First-principles data

compound, symmetry, method, result
MnFeZn, I4mm, r2SCAN meta-GGA, Bader partial charge averaged over Mn sites 0.26 e; Bader partial charge averaged over Fe sites -0.05 e; Bader partial charge averaged over Zn sites -0.22 e
ZrRuAl, Pnma, r2SCAN meta-GGA, Bader partial charge averaged over Zr sites 1.51 e; Bader partial charge averaged over Ru sites -2.93 e; Bader partial charge averaged over Al sites 1.41 e
MnFe6Ge6, Immm, r2SCAN meta-GGA, Bader partial charge averaged over Mn sites 0.83 e; Bader partial charge averaged over Fe sites 0.15 e; Bader partial charge averaged over Ge sites -0.29 e
C18H14N2, Pc, r2SCAN+rVV10, Bader partial charge averaged over C sites 0.08 e; Bader partial charge averaged over H sites 0.09 e; Bader partial charge averaged over N sites -1.33 e
TiV2Te6, C2/m, r2SCAN+rVV10, Bader partial charge averaged over Ti sites 1.45 e; Bader partial charge averaged over V sites 1.13 e; Bader partial charge averaged over Te sites -0.62 e
CaLaInSn, Pmmm, r2SCAN meta-GGA, Bader partial charge averaged over Ca sites 1.30 e; Bader partial charge averaged over La sites 1.22 e; Bader partial charge averaged over In sites -1.06 e; Bader partial charge averaged over Sn sites -1.47 e
NaSr2AlP3, C2/m, r2SCAN meta-GGA, Bader partial charge averaged over Na sites 0.82 e; Bader partial charge averaged over Sr sites 1.44 e; Bader partial charge averaged over Al sites 2.11 e; Bader partial charge averaged over P sites -1.93 e
V5Mo2Cr, Pbam, r2SCAN meta-GGA, Bader partial charge averaged over V sites 0.45 e; Bader partial charge averaged over Mo sites -0.92 e; Bader partial charge averaged over Cr sites -0.39 e
Mn2Pd6Cu, P42/mnm, r2SCAN meta-GGA, Bader partial charge averaged over Mn sites 0.95 e; Bader partial charge averaged over Pd sites -0.35 e; Bader partial charge averaged over Cu sites 0.17 e
ScAgGa2, P4/mmm, r2SCAN meta-GGA, Bader partial charge averaged over Sc sites 1.48 e; Bader partial charge averaged over Ag sites -0.64 e; Bader partial charge averaged over Ga sites -0.42 e
Pd2TiGe, I4/mmm, r2SCAN meta-GGA, Bader partial charge averaged over Pd sites -0.56 e; Bader partial charge averaged over Ti sites 1.48 e; Bader partial charge averaged over Ge sites -0.35 e
TaF5, C2/m, r2SCAN+rVV10, Bader partial charge averaged over Ta sites 3.28 e; Bader partial charge averaged over F sites -0.66 e
La4RuSn3, Pmm2, r2SCAN meta-GGA, Bader partial charge averaged over La sites 1.23 e; Bader partial charge averaged over Ru sites -1.24 e; Bader partial charge averaged over Sn sites -1.23 e
CaAl2Se4, Cccm, r2SCAN+rVV10, Bader partial charge averaged over Ca sites 1.56 e; Bader partial charge averaged over Al sites 2.23 e; Bader partial charge averaged over Se sites -1.51 e
Ba(BrO3)2 (barium bromate), Fdd2, r2SCAN meta-GGA, Bader partial charge averaged over Ba sites 1.72 e; Bader partial charge averaged over Br sites 2.14 e; Bader partial charge averaged over O sites -1.00 e
Ta4Mo5, I4/mmm, r2SCAN meta-GGA, Bader partial charge averaged over Ta sites 0.33 e; Bader partial charge averaged over Mo sites -0.26 e
TlOsO4, I41/a, r2SCAN meta-GGA, Bader partial charge averaged over Tl sites 0.90 e; Bader partial charge averaged over Os sites 2.60 e; Bader partial charge averaged over O sites -0.87 e
Sc6Ni16Ga7, Fm-3m, r2SCAN meta-GGA, Bader partial charge averaged over Sc sites 1.55 e; Bader partial charge averaged over Ni sites -0.58 e; Bader partial charge averaged over Ga sites -0.01 e
SrCaZn2F8, I-4, r2SCAN meta-GGA, Bader partial charge averaged over Sr sites 1.73 e; Bader partial charge averaged over Ca sites 1.71 e; Bader partial charge averaged over Zn sites 1.49 e; Bader partial charge averaged over F sites -0.80 e
SnSiSe3, P21/c, r2SCAN+rVV10, Bader partial charge averaged over Sn sites 0.97 e; Bader partial charge averaged over Si sites 2.20 e; Bader partial charge averaged over Se sites -1.06 e
Nb3Ge2, P4/mbm, r2SCAN meta-GGA, Bader partial charge averaged over Nb sites 0.77 e; Bader partial charge averaged over Ge sites -1.15 e
Ca3Cu3Ga, C2/m, r2SCAN meta-GGA, Bader partial charge averaged over Ca sites 1.31 e; Bader partial charge averaged over Cu sites -1.12 e; Bader partial charge averaged over Ga sites -0.58 e
LaAcCr2O8, I-4m2, r2SCAN+U, Bader partial charge averaged over La sites 2.26 e; Bader partial charge averaged over Cr sites 2.12 e; Bader partial charge averaged over Ac sites 2.38 e; Bader partial charge averaged over O sites -1.11 e
GdYB8, Cmmm, r2SCAN meta-GGA, Bader partial charge averaged over Gd sites 1.66 e; Bader partial charge averaged over Y sites 1.79 e; Bader partial charge averaged over B sites -0.43 e
Ir4Ge5, P-4c2, r2SCAN meta-GGA, Bader partial charge averaged over Ir sites -0.70 e; Bader partial charge averaged over Ge sites 0.56 e
YMnSn2, Pbam, r2SCAN meta-GGA, Bader partial charge averaged over Y sites 1.56 e; Bader partial charge averaged over Mn sites 0.37 e; Bader partial charge averaged over Sn sites -0.97 e
ZrCu4Ga, F-43m, r2SCAN meta-GGA, Bader partial charge averaged over Zr sites 1.54 e; Bader partial charge averaged over Cu sites -0.36 e; Bader partial charge averaged over Ga sites -0.11 e
Ba6Sr2RhPt, Fm-3m, r2SCAN meta-GGA, Bader partial charge averaged over Ba sites 0.86 e; Bader partial charge averaged over Sr sites -0.73 e; Bader partial charge averaged over Rh sites -1.92 e; Bader partial charge averaged over Pt sites -1.78 e
Cs2CaCu2Cl6, C2/m, r2SCAN+rVV10, Bader partial charge averaged over Cs sites 0.88 e; Bader partial charge averaged over Ca sites 1.57 e; Bader partial charge averaged over Cu sites 0.59 e; Bader partial charge averaged over Cl sites -0.75 e
Sr2Ir2O7, Imma, r2SCAN meta-GGA, Bader partial charge averaged over Sr sites 1.63 e; Bader partial charge averaged over Ir sites 2.08 e; Bader partial charge averaged over O sites -1.06 e
V6FeIn, Pm-3, r2SCAN meta-GGA, Bader partial charge averaged over V sites 0.39 e; Bader partial charge averaged over Fe sites -1.20 e; Bader partial charge averaged over In sites -1.13 e
Ta2VMo, P4/mmm, r2SCAN meta-GGA, Bader partial charge averaged over Ta sites 0.20 e; Bader partial charge averaged over V sites 0.27 e; Bader partial charge averaged over Mo sites -0.66 e